Computed values

| Compound | Space group | System | Theory | Remark | Result |
|---|---|---|---|---|---|
| an N vacancy near the interface of HfO2 on GaN(0001) | - | 3.5 Å into the GaN from interface 2, the N face, (000-1), of GaN against HfO2, at a site bonded to 4 Ga | HISS | one site in one model; the same calculation in HSE06 missed its lab check | transition level above valence band of GaN (+3/+1) 1.22 eV; transition level above valence band of GaN (+1/-1) 3.71 eV |
| intermediate complex on the reactant side of the transition state for the gas-phase insertion CoCl2 + SiCl2 → Co(SiCl3)Cl | - | S = 3/2 | ωB97X-D3(BJ) | - | Co-Cl distance (bond that the reaction breaks) 2.39 Å; Co-Cl Mayer bond order (bond that the reaction breaks) 0.45; Co-Si distance (bond that the reaction forms) 2.85 Å; Co-Si Mayer bond order (bond that the reaction forms) 0.10; Si-Cl distance (bond that the reaction forms) 2.24 Å; Si-Cl Mayer bond order (bond that the reaction forms) 0.81 |
| In-for-P substitution near the interface of pseudomorphic In0.5Ga0.5As on InP(001) | - | in InP, 5.2 Å from interface 1, bonded to 4 In atoms | HSE06 | one site in one model; this method missed its lab check | isotropic In-115 hyperfine coupling of the atom with the most spin (charge state +1) -183.6 MHz |
| hydroxylated α-Al2O3(0001), with 15.3 bridging OH per nm² | - | band of the O-H stretch of hydrogen-bonded OH bonded to two Al (the higher in wavenumber of 2 such; one mode per cell) at the reacting site after the step O-SiMe3* + ZnEt2 → O-ZnEt* + SiMe3Et (earlier: SiMe3(NMe2) binds at O-H and loses NMe2 as HNMe2), 1.4 nm² cell | rev-vdW-DF2 | not checked against measurements; the product may have lower forms | infrared intensity (per cell, field normal to the surface) 0.9 km/mol |
| beta-Ga2O3 | C2/m | Se on O's site, charge +1, spin 1/2, on the O site with 3 Ga at a mean 1.91 Å, about C1 symmetry, nucleus: Ga with 5 O at 1.91 to 2.07 Å and 1 Se at 2.51 Å, 2.51 Å from the atom with the most spin | HSE06 | this charge is never the stable one; the isotropic part lacks core polarization | principal ⁶⁹Ga hyperfine value (smallest in size) 19.8 MHz; principal ⁶⁹Ga hyperfine value (middle in size) 20.8 MHz; principal ⁶⁹Ga hyperfine value (largest in size) 55.0 MHz |
| gas-phase reaction MoCl5(NH3) → MoCl5 + NH3 | - | - | a collision-limit estimate on r2SCAN-D4//PBE0-D3(BJ) | not checked against measurements | log10 of an upper bound on the high-pressure rate constant in s⁻¹ (200 °C) 6.4; log10 of an upper bound on the high-pressure rate constant in s⁻¹ (300 °C) 8.3; log10 of an upper bound on the high-pressure rate constant in s⁻¹ (400 °C) 9.6 |
| amorphous In-Ga oxide (In:Ga = 1:2) | - | O atom (bonded to 2 In and 2 Ga; 3.61 Å from the defect) at interstitial H (charge +1; as a hydroxyl; nearest metals Ga at 2.5 Å, In at 2.6 Å, Ga at 2.6 Å, In at 2.7 Å and In at 2.9 Å) | r2SCAN | not checked against measurements; a learned potential made the glass; without the cell's charged background, about 0.2 eV higher per unit of positive charge; with the core hole its sign may differ | initial-state O 1s binding-energy shift (relative to its element's mean in the defect-free film) -0.13 eV; initial-state O 1s binding-energy shift (relative to the same atom without the defect) 0.18 eV |
| reaction Ni(CH2CHCH2)2* → Ni(CH2CHCH2)* + CH2CHCH2* on Ni-terminated δ-Ni2Si(100) (axes b < a < c) precovered with 2.9 N(CH3)2 per nm² | - | 1.05 nm² of surface per periodic cell | optB88-vdW//rev-vdW-DF2 | the same calculation in rev-vdW-DF2 missed its lab check on clean surfaces' barriers; the layer rearranges into a higher form than its reference, and a lower one may exist; DFT didn't follow the whole path | energy of the transition state relative to the gas-phase reactant -1.04 eV |
| Si2N2O | Cmc21 | vanadium (V, which isn't a vacancy) on Si's site, charge 0, spin 1/2, about C1 symmetry, nucleus: Si with 1 O at 1.62 Å and 3 N at 1.71 to 1.73 Å, 3.16 Å from the atom with the most spin | PBEsol on HSE06 geometries | the isotropic part lacks core polarization | isotropic ²⁹Si hyperfine coupling a -30.8 MHz; axial ²⁹Si hyperfine coupling b (A∥ = a + 2b) -1.70 MHz |
| gas-phase conversion of Ga(CH3)2F to Ga(CH3)F2 via protonolysis by HF with release of CH4 | - | - | transition-state theory with Eckart tunneling on r2SCAN-D4//ωB97X-D3(BJ) | the same calculation in ωB97M-V missed its lab check on rates | log10 of the rate constant in cm³ molecule⁻¹ s⁻¹ (100 °C, high-pressure limit) -14.5; log10 of the rate constant in cm³ molecule⁻¹ s⁻¹ (200 °C, high-pressure limit) -14.2; log10 of the rate constant in cm³ molecule⁻¹ s⁻¹ (300 °C, high-pressure limit) -14.0; log10 of the rate constant in cm³ molecule⁻¹ s⁻¹ (400 °C, high-pressure limit) -13.8 |
| a Si dangling bond (backed by three C) near the interface of nitrided SiO2 on the polar faces of 4H-SiC | - | 0.7 Å into the 4H-SiC from interface 1, the Si face, (0001), of 4H-SiC against nitrided SiO2, total charge 0, reaction: Si• + NH3 → Si-NH2 + H | r2SCAN | one path at one site in one model; the bonds that change differ from those named; only H's modes are counted; not checked against measurements | zero-point correction to the forward barrier (with hydrogen) -0.226 eV; zero-point correction to the forward barrier (with deuterium) -0.160 eV; zero-point correction to the reverse barrier (with hydrogen) 0.027 eV; zero-point correction to the reverse barrier (with deuterium) 0.019 eV; zero-point correction to the reaction energy (with hydrogen) -0.254 eV; zero-point correction to the reaction energy (with deuterium) -0.180 eV |
| amorphous In-Ga-Zn-O (In:Ga:Zn = 2:3:1) | - | O vacancy with one H 2.3 Å away (charge 0; as H on metal; the missing O was bonded to 2 In and 1 Ga; the metals nearest to the vacant site are Ga at 1.6 Å, In at 1.9 Å, In at 3.3 Å, In at 3.4 Å and Ga at 3.6 Å) | r2SCAN | not checked against measurements; a learned potential made the glass; this form is never the stable one in HSE06 | standard deviation of the whole ESR pattern from In, Ga and H hyperfine splittings 200.6 mT; standard deviation of the whole ESR pattern from In, Ga and H hyperfine splittings (without the nucleus that adds most) 38.4 mT; participation ratio of the spin (as a share of a cell of about 170 atoms) 0.046 |
| GaP | - | silicon–vacancy defect pair (SiGa–VGa), charge +1, spin 3/2, about Cs symmetry, nucleus: P with 4 Ga at 2.36 to 2.37 Å, 3.79 Å from the atom with the most spin, mean of 2 alike | PBEsol on HSE06 geometries | the ground state is unsure; not a gapped ground state in this method; the isotropic part lacks core polarization; in a test radical the isotropic part was over 25% off the all-electron value | isotropic ³¹P hyperfine coupling a 10.6 MHz; axial ³¹P hyperfine coupling b (A∥ = a + 2b) 6.58 MHz |
| bare Ti(0001) | - | C atom (in C5HF4O2; bonded to 2 C and O) of reacted hexafluoroacetylacetone (enol) (split into C5HF4O2 (on Ti), 2 × F (on Ti) and H (on Ti)), coverage 0.84 per nm² | RPBE ΔSCF on r2SCAN+rVV10 geometries | not checked against measurements; other products may be lower | core-level C 1s binding-energy shift (relative to C bonded to O and 2 C in gaseous Hhfac, 1.31, 1.36 and 1.52 Å from its heavy neighbours, after adding the adsorbate-free surface's work function) -3.30 eV |
| amorphous In-Ga-Zn-O (In:Ga:Zn = 2:1:2) | - | O atom (bonded to 1 In and 2 Ga; 2.69 Å from the defect) at interstitial H (charge +1; as a hydroxyl; nearest metals Zn at 2.4 Å, Zn at 2.4 Å, In at 2.5 Å, In at 2.6 Å and Ga at 2.7 Å) | r2SCAN | such values missed their lab check; a learned potential made the glass | quadrupole coupling C_Q of ¹⁷O 4.77 MHz; field-gradient asymmetry η 0.46 |
| Si monovacancy near the interface between Si2N2O and Si(001) | - | depth 5.2 Å in Si (interface 1), site coordinated by 4 Si | HISS | one site in one model; a metastable level in HSE06; a nearby site is lower; a lower state of another sort isn't counted; the same calculation in HSE06 missed its lab check | transition level above valence band of Si (+1/0) 0.05 eV |
| a free-standing (110) film of 2 cation layers cut from rutile (P42/mnm) SnO2 | - | bare | one-shot HSE06 on r2SCAN+rVV10 orbitals and geometries | not checked against measurements; the k-mesh can miss a band edge | ionisation energy (mean of both faces) 8.97 eV; electron affinity (mean of both faces) 6.22 eV; computed band gap (counting any surface states) 2.74 eV |
| HfSiO4 | I41/amd | P on Si's site next to Y on Hf's site, charge -1, spin 1/2, about C1 symmetry, nucleus: Hf with 8 O at 2.08 to 2.28 Å, 3.45 Å from the atom with the most spin | PBEsol on HSE06 geometries | this charge is never the stable one; the isotropic part lacks core polarization | isotropic ¹⁷⁷Hf hyperfine coupling a -6.11 MHz; axial ¹⁷⁷Hf hyperfine coupling b (A∥ = a + 2b) 0.36 MHz |
| interstitial boron at the (114)/[1-10] symmetric tilt boundary in WSi2 (C11b structure) | - | 0.82 nm² per solute atom | PBEsol | not checked against measurements | segregation energy from an interstitial site in bulk WSi2 (negative if bound) (most stable site) -1.87 eV |
| gaseous BH(iPr)2 | - | name: diisopropylborane | binary-encounter-Bethe (BEB) theory on Hartree-Fock orbitals with an ωB97M-V threshold | not checked against measurements | electron energy at the peak of the ionization cross section 74 eV |
| amorphous InGaZnO4 | - | O atom (of a hydroxyl; neighbours In at 2.05 Å (which has 6 O), In at 2.12 Å (6 O); H at 0.978 Å; 0.98 Å from the defect) at interstitial H (charge +1; as a hydroxyl; nearest metals Ga at 2.3 Å, In at 2.5 Å, Zn at 2.5 Å, In at 2.8 Å and In at 3.4 Å) | r2SCAN | not checked against measurements; a learned potential made the glass; includes a lasting rearrangement of the glass; without the cell's charged background, about 0.2 eV higher per unit of positive charge; with the core hole its sign may differ | initial-state O 1s binding-energy shift (relative to its element's mean in the defect-free film) -0.13 eV; initial-state O 1s binding-energy shift (relative to the same atom without the defect) 0.02 eV |
| AB-type thermal ALD of Cu on Cu(111) (A = [CuI]3, B = Zn(C2H5)2) | - | doses: 10 Pa for 2 s then 100 Pa for 10 s, with 5 s purges | a mean-field microkinetic model on optB88-vdW//rev-vdW-DF2 (worse than guessing on published processes) | this model missed its lab check; growth may be false or begin too cold, as the functionals may put it too far downhill; unlimited, CVD-like growth from an endless supply of gas | net Cu growth per cycle (400 °C) 8.8 atoms/nm² |
| RuAl(110)/O-terminated α-quartz SiO2(0001) coincidence interface with Ni substituted on Al sites | - | areal solute density 1/1.26 nm⁻², commensurate 10:6 surface cells, θ = 0°, ε(SiO2) = 1.1%, -1% | RPBE | not checked against measurements; an idealized interface, with no sites tried inside the SiO2; the partner has distorted; the host has moments that may be an artifact; the interface was relaxed in a higher electronic state | segregation energy from a substitutional site in bulk RuAl (negative if bound) (most stable site) -0.41 eV |
| reaction NH3* + I* → NH2* + HI* on Al/Cu-terminated η2-CuAl(001) (axes b < c < a) | - | - | harmonic transition-state theory on rev-vdW-DF2 | this method missed its lab check on barriers | log10 of the backward rate constant in s⁻¹ (300 °C, per site at unit coverages) 9.0 |